Relaxed structures from a DFT study of SF6 adsorbed on amorphous HfO2 with 6.7 F per nm²

They can include metastable forms and reference structures, such as a clean host or a free molecule. Learned potentials proposed many of the starting structures, and made any amorphous part.

A slab (F14H6Hf28O55S), relaxed in r2SCAN+rVV10 with the first 49 atoms held:
104
Lattice="11.0452 0 0 -0.3012 10.8186 0 0 0 34" pbc="T T F"
H 3.936 6.808 5
O 4.146 7.473 5.655
H 0.503 1.544 6.021
H 2.618 3.776 6.006
O 1.034 0.885 6.479
O 1.971 3.436 6.627
H 6.892 8.544 6.691
O 1.544 9.102 6.869
O 9.528 8.735 7.066
Hf 3.057 7.979 7.209
H 4.377 10.627 7.22
O 2.018 6.307 7.3
O 4.565 9.685 7.311
O 6.901 8.257 7.61
Hf -0.088 9.996 7.559
O 10.165 4.413 7.75
Hf 2.333 1.742 7.914
O 4.261 1.958 7.916
Hf 1.026 4.792 7.981
H 6.879 6.044 7.958
O 9.872 0.572 8.287
O 6.962 5.309 8.578
O 7.571 2.533 8.751
Hf 8.725 8.243 8.782
O 1.72 0.124 8.932
Hf 5.617 9.168 9.042
O 1.548 3.061 9.13
Hf 8.717 4.309 9.109
O 3.958 7.954 9.117
Hf 5.618 2.347 9.356
O 9.403 6.454 9.389
O 10.53 9.066 9.431
O 5.564 0.263 9.567
Hf 8.797 1.012 9.78
O 7.66 9.826 9.836
O 0.983 5.385 9.872
O 5.046 4.194 9.951
O 6.887 7.56 9.973
O 9.74 2.813 10.215
Hf 6.206 5.764 10.69
O 1.466 8.172 10.661
Hf 0.733 10.249 10.7
Hf -0.152 6.857 10.828
Hf 0.517 3.438 10.92
O 7.726 4.499 10.956
O 4.279 2.079 11.061
O 6.846 1.814 11.203
Hf 3.387 7.977 11.179
O 5.192 9.052 11.168
O 9.943 0.184 11.268
O 0.974 1.493 11.351
O 4.18 6.144 11.36
O 10.299 5.042 11.611
O 2.767 10.19 11.583
Hf 5.164 0.323 11.651
Hf 7.388 8.709 11.75
Hf 4.038 3.96 11.815
O 9.402 8.116 11.824
O 2.053 4.094 12.188
O 6.85 6.844 12.388
O 6.704 10.461 12.537
Hf 7.39 3.183 12.604
O 5.776 4.401 12.658
O 0.408 9.888 12.731
O 0.402 6.849 12.937
Hf 10.733 1.058 12.996
O -0.04 3.141 13.242
O 2.975 8.083 13.235
O 8.801 1.785 13.335
O 4.438 0.121 13.546
O 3.801 2.728 13.543
Hf 10.303 5.125 13.598
O 8.31 4.749 13.722
Hf 10.121 8.608 13.776
Hf 2.223 10.105 13.752
O 7.861 8.655 13.929
O 1.54 1.17 14.019
O 6.413 1.921 13.993
Hf 1.919 3.295 14.125
Hf 7.786 0.254 14.205
Hf 7.49 6.597 14.239
O 9.509 10.51 14.35
O 3.319 5.157 14.38
Hf 1.911 6.849 14.405
O 9.486 6.811 14.629
O 0.855 5.016 14.846
F 5.481 7.111 14.78
Hf 4.633 1.598 14.918
O 0.955 8.604 14.867
F 3.348 0.012 15.641
F 6.362 0.149 15.7
F 5.219 3.501 15.808
Hf 4.642 5.482 15.78
F 2.867 2.631 15.869
F 6.786 5.533 15.904
F 10.78 2.041 16.128
F 9.255 3.661 16.111
F 3.178 7.042 16.054
F 8.624 1.556 16.493
S 9.692 2.558 17.153
F 4.24 5.279 17.621
F 10.732 3.538 17.779
F 8.585 3.053 18.138
F 10.104 1.431 18.153

A slab (F14H6Hf28O55S), relaxed in r2SCAN+rVV10 with the first 49 atoms held:
104
Lattice="11.0452 0 0 -0.3012 10.8186 0 0 0 34" pbc="T T F"
H 3.936 6.808 5
O 4.146 7.473 5.655
H 0.503 1.544 6.021
H 2.618 3.776 6.006
O 1.034 0.885 6.479
O 1.971 3.436 6.627
H 6.892 8.544 6.691
O 1.544 9.102 6.869
O 9.528 8.735 7.066
Hf 3.057 7.979 7.209
H 4.377 10.627 7.22
O 2.018 6.307 7.3
O 4.565 9.685 7.311
O 6.901 8.257 7.61
Hf -0.088 9.996 7.559
O 10.165 4.413 7.75
Hf 2.333 1.742 7.914
O 4.261 1.958 7.916
Hf 1.026 4.792 7.981
H 6.879 6.044 7.958
O 9.872 0.572 8.287
O 6.962 5.309 8.578
O 7.571 2.533 8.751
Hf 8.725 8.243 8.782
O 1.72 0.124 8.932
Hf 5.617 9.168 9.042
O 1.548 3.061 9.13
Hf 8.717 4.309 9.109
O 3.958 7.954 9.117
Hf 5.618 2.347 9.356
O 9.403 6.454 9.389
O 10.53 9.066 9.431
O 5.564 0.263 9.567
Hf 8.797 1.012 9.78
O 7.66 9.826 9.836
O 0.983 5.385 9.872
O 5.046 4.194 9.951
O 6.887 7.56 9.973
O 9.74 2.813 10.215
Hf 6.206 5.764 10.69
O 1.466 8.172 10.661
Hf 0.733 10.249 10.7
Hf -0.152 6.857 10.828
Hf 0.517 3.438 10.92
O 7.726 4.499 10.956
O 4.279 2.079 11.061
O 6.846 1.814 11.203
Hf 3.387 7.977 11.179
O 5.192 9.052 11.168
O 9.943 0.185 11.268
O 0.974 1.493 11.351
O 4.18 6.144 11.359
O 10.299 5.042 11.611
O 2.767 10.191 11.583
Hf 5.164 0.323 11.651
Hf 7.388 8.709 11.749
Hf 4.038 3.96 11.815
O 9.402 8.116 11.824
O 2.053 4.094 12.187
O 6.849 6.844 12.388
O 6.704 10.461 12.536
Hf 7.39 3.183 12.604
O 5.776 4.401 12.658
O 0.408 9.888 12.731
O 0.402 6.849 12.936
Hf 10.733 1.059 12.996
O -0.039 3.141 13.241
O 2.975 8.083 13.235
O 8.801 1.786 13.335
O 4.438 0.121 13.546
O 3.801 2.728 13.542
Hf 10.303 5.125 13.598
O 8.309 4.75 13.721
Hf 10.121 8.608 13.776
Hf 2.223 10.105 13.753
O 7.861 8.656 13.928
O 1.54 1.17 14.019
O 6.413 1.921 13.992
Hf 1.92 3.295 14.125
Hf 7.786 0.254 14.204
Hf 7.49 6.597 14.239
O 3.319 5.157 14.379
Hf 1.911 6.849 14.405
O 9.509 10.511 14.35
O 9.486 6.812 14.629
O 0.856 5.017 14.846
F 5.481 7.112 14.779
Hf 4.633 1.599 14.917
O 0.955 8.604 14.867
F 3.348 0.013 15.641
F 6.365 0.15 15.701
F 5.22 3.502 15.806
Hf 4.642 5.483 15.779
F 2.868 2.632 15.869
F 6.786 5.535 15.904
F 10.784 2.048 16.133
F 9.262 3.671 16.099
F 3.178 7.042 16.053
F 8.627 1.57 16.494
S 9.694 2.575 17.151
F 4.24 5.278 17.62
F 10.734 3.558 17.772
F 8.584 3.081 18.128
F 10.1 1.455 18.161

A slab (F14H6Hf28O55S), relaxed in r2SCAN+rVV10 with the first 49 atoms held:
104
Lattice="11.0452 0 0 -0.3012 10.8186 0 0 0 34" pbc="T T F"
H 3.936 6.808 5
O 4.146 7.473 5.655
H 0.503 1.544 6.021
H 2.618 3.776 6.006
O 1.034 0.885 6.479
O 1.971 3.436 6.627
H 6.892 8.544 6.691
O 1.544 9.102 6.869
O 9.528 8.735 7.066
Hf 3.057 7.979 7.209
H 4.377 10.627 7.22
O 2.018 6.307 7.3
O 4.565 9.685 7.311
O 6.901 8.257 7.61
Hf -0.088 9.996 7.559
O 10.165 4.413 7.75
Hf 2.333 1.742 7.914
O 4.261 1.958 7.916
Hf 1.026 4.792 7.981
H 6.879 6.044 7.958
O 9.872 0.572 8.287
O 6.962 5.309 8.578
O 7.571 2.533 8.751
Hf 8.725 8.243 8.782
O 1.72 0.124 8.932
Hf 5.617 9.168 9.042
O 1.548 3.061 9.13
Hf 8.717 4.309 9.109
O 3.958 7.954 9.117
Hf 5.618 2.347 9.356
O 9.403 6.454 9.389
O 10.53 9.066 9.431
O 5.564 0.263 9.567
Hf 8.797 1.012 9.78
O 7.66 9.826 9.836
O 0.983 5.385 9.872
O 5.046 4.194 9.951
O 6.887 7.56 9.973
O 9.74 2.813 10.215
Hf 6.206 5.764 10.69
O 1.466 8.172 10.661
Hf 0.733 10.249 10.7
Hf -0.152 6.857 10.828
Hf 0.517 3.438 10.92
O 7.726 4.499 10.956
O 4.279 2.079 11.061
O 6.846 1.814 11.203
Hf 3.387 7.977 11.179
O 5.192 9.052 11.168
O 9.943 0.184 11.268
O 0.974 1.493 11.351
O 4.18 6.144 11.359
O 10.3 5.042 11.611
O 2.767 10.191 11.582
Hf 5.163 0.323 11.651
Hf 7.388 8.71 11.749
Hf 4.038 3.96 11.815
O 9.402 8.116 11.824
O 2.053 4.094 12.187
O 6.849 6.845 12.388
O 6.704 10.462 12.536
Hf 7.39 3.183 12.604
O 5.776 4.401 12.658
O 0.408 9.888 12.731
O 0.402 6.849 12.936
Hf 10.733 1.059 12.996
O -0.04 3.141 13.242
O 2.975 8.083 13.235
O 8.801 1.785 13.335
O 4.438 0.121 13.546
O 3.801 2.728 13.542
Hf 10.303 5.125 13.598
O 8.309 4.75 13.719
Hf 10.121 8.608 13.776
Hf 2.223 10.106 13.753
O 7.861 8.656 13.928
O 1.54 1.17 14.019
O 6.413 1.921 13.992
Hf 1.92 3.295 14.125
Hf 7.786 0.254 14.204
Hf 7.49 6.597 14.238
O 9.509 10.511 14.349
O 3.319 5.157 14.378
Hf 1.911 6.849 14.404
O 9.486 6.812 14.629
O 0.856 5.017 14.846
F 5.481 7.112 14.779
Hf 4.633 1.598 14.918
O 0.955 8.604 14.867
F 3.348 0.012 15.641
F 6.362 0.151 15.699
F 5.22 3.501 15.805
Hf 4.642 5.482 15.779
F 2.868 2.632 15.869
F 6.786 5.535 15.904
F 9.249 3.654 16.078
F 3.178 7.042 16.053
F 10.782 2.043 16.153
F 8.626 1.554 16.5
S 9.679 2.578 17.152
F 4.24 5.277 17.619
F 10.704 3.579 17.767
F 8.555 3.09 18.109
F 10.083 1.478 18.184

A slab (F14H6Hf28O55S), relaxed in r2SCAN+rVV10 with the first 49 atoms held:
104
Lattice="11.0452 0 0 -0.3012 10.8186 0 0 0 34" pbc="T T F"
H 3.936 6.808 5
O 4.146 7.473 5.655
H 0.503 1.544 6.021
H 2.618 3.776 6.006
O 1.034 0.885 6.479
O 1.971 3.436 6.627
H 6.892 8.544 6.691
O 1.544 9.102 6.869
O 9.528 8.735 7.066
Hf 3.057 7.979 7.209
H 4.377 10.627 7.22
O 2.018 6.307 7.3
O 4.565 9.685 7.311
O 6.901 8.257 7.61
Hf -0.088 9.996 7.559
O 10.165 4.413 7.75
Hf 2.333 1.742 7.914
O 4.261 1.958 7.916
Hf 1.026 4.792 7.981
H 6.879 6.044 7.958
O 9.872 0.572 8.287
O 6.962 5.309 8.578
O 7.571 2.533 8.751
Hf 8.725 8.243 8.782
O 1.72 0.124 8.932
Hf 5.617 9.168 9.042
O 1.548 3.061 9.13
Hf 8.717 4.309 9.109
O 3.958 7.954 9.117
Hf 5.618 2.347 9.356
O 9.403 6.454 9.389
O 10.53 9.066 9.431
O 5.564 0.263 9.567
Hf 8.797 1.012 9.78
O 7.66 9.826 9.836
O 0.983 5.385 9.872
O 5.046 4.194 9.951
O 6.887 7.56 9.973
O 9.74 2.813 10.215
Hf 6.206 5.764 10.69
O 1.466 8.172 10.661
Hf 0.733 10.249 10.7
Hf -0.152 6.857 10.828
Hf 0.517 3.438 10.92
O 7.726 4.499 10.956
O 4.279 2.079 11.061
O 6.846 1.814 11.203
Hf 3.387 7.977 11.179
O 5.192 9.052 11.168
O 9.943 0.185 11.269
O 0.974 1.493 11.35
O 4.18 6.144 11.359
O 10.299 5.042 11.611
O 2.767 10.191 11.583
Hf 5.164 0.323 11.651
Hf 7.388 8.71 11.749
Hf 4.038 3.96 11.815
O 9.402 8.116 11.824
O 2.053 4.094 12.187
O 6.849 6.845 12.388
O 6.704 10.461 12.536
Hf 7.39 3.183 12.604
O 5.776 4.401 12.658
O 0.408 9.888 12.731
O 0.402 6.85 12.936
Hf 10.733 1.059 12.996
O -0.039 3.142 13.241
O 2.975 8.083 13.235
O 8.801 1.786 13.334
O 4.439 0.121 13.546
O 3.801 2.728 13.543
Hf 10.303 5.126 13.598
O 8.309 4.75 13.72
Hf 10.121 8.608 13.776
Hf 2.224 10.106 13.753
O 7.861 8.656 13.928
O 1.541 1.17 14.019
O 6.413 1.921 13.992
Hf 1.92 3.295 14.125
Hf 7.787 0.254 14.204
Hf 7.49 6.598 14.239
O 3.32 5.157 14.379
Hf 1.911 6.849 14.405
O 9.509 10.511 14.351
O 9.486 6.812 14.629
O 0.856 5.018 14.845
F 5.481 7.112 14.78
Hf 4.634 1.599 14.917
O 0.956 8.604 14.867
F 3.348 0.013 15.641
F 6.368 0.152 15.703
F 5.22 3.502 15.806
Hf 4.642 5.483 15.779
F 2.868 2.633 15.869
F 6.786 5.535 15.904
F 10.788 2.066 16.131
F 9.273 3.695 16.099
F 3.178 7.043 16.053
F 8.629 1.596 16.492
S 9.7 2.596 17.15
F 4.241 5.279 17.62
F 10.743 3.574 17.772
F 8.592 3.104 18.127
F 10.102 1.473 18.158
